At the PBEsol level, tetragonal Ge3Si2Sn (I-4m2) shows a formation energy of 0.06 eV per atom. According to PBEsol, hexagonal AlCHfW (P-6m2) (4 GPa) has a mean density of states in a window of roughly ±0.2 eV centred on EF of 0.532 states/eV per atom. According to MACE-MPA-0 (machine-learned potential), hexagonal LiPbSi (P63/mmc) (remark: without LO-TO splitting) has an ω_max(Γ) of 264 cm^-1. At the GLLB-SC level, orthorhombic Ba3O9Ti2Zr (Cmm2) (remark: doubtful) shows a hole effective mass (harmonic mean over directions) of 1.527 m₀. At the r2SCAN level, CuAl2-type FeZr2 (+1.5% [100] uniaxial strain, lateral dimensions fixed) shows a computed band gap of 0.00 eV. Measurements on unstrained FeZr2 (C16, I4/mcm) find a band gap of 0 eV (a metal, no gap). At the LDA level, tetragonal titanium(IV) oxide (P42/mnm) (constrained to the GeO2 lattice) shows a static k value of 72.9. Measurements on unstrained TiO2 (rutile, P42/mnm) find a static permittivity of 96 (293 K, 1 kHz to 100 MHz). According to PBEsol, orthorhombic CoMnNiPt (Imma) (remark: doubtful) has a magnetic moment of 1.37 μ_B/atom. At the PBEsol level, Au (Fm-3m) shows an incompressibility of 177 GPa. When it is measured, the bulk modulus is 167 GPa (fcc, 298 K). According to PBEsol, half-Heusler BiLiMg (remark: without LO-TO splitting) has an ω_max(Γ) of 265 cm^-1. According to r2SCAN, hexagonal nickel monoarsenide (P63/mmc) (B4-type starting model) has a computed band gap of 0.00 eV. Measurements on it find a band gap of 0 eV (niccolite, metallic, no gap). At the PBEsol level, rhombohedral Hg5S4Se (R3m) (6 GPa) shows a lattice constant a of 4.078 Å, a lattice parameter c of 50.16 Å, a density of 8.344 g/cc, a mean nearest-neighbor separation of 2.489 Å and an average distance from the Hg site to its 4 nearest neighbors of 2.502 Å. According to PET-MAD-S 1.6+D3(BJ) (machine-learned potential), Al2PSb (R3m) (-2% uniaxial strain along [0001]) has a cell volume per atom of 24.2 Å^3/atom. At the PBE+U level, Rb2NiF5 (Cmcm) shows a magnetic moment of 0.12 μ_B/atom. At the PBE+D3(BJ) level, TaWS2Se2 (P3m1) shows a formation energy of -0.85 eV per atom. At the PBEsol level, tetragonal C2CrTi (P4/mmm) (remark: doubtful; without LO-TO splitting) shows an ω_max(Γ) of 731 cm^-1. At the LDA level, rhombohedral CNTaTi (R3m) (6 GPa) shows a ΔV/V of -1.788 %.